Calculated properties

With vdW-DF3-opt2, we obtain for BiTeF (space group P3m1, No. 156) a compression modulus of 34 GPa.

With PBEsol, we obtain for La3Zn2Sn2 (space group Immm, No. 71) a compression modulus of 59 GPa.

Calculations on Sc2Se3 (space group P21/m) with PBEsol yield a compression modulus of 43 GPa.

With MACE-MPA-0 (machine-learned potential), we obtain for Ca2SeH2 (space group P-3m1) a compression modulus of 46 GPa.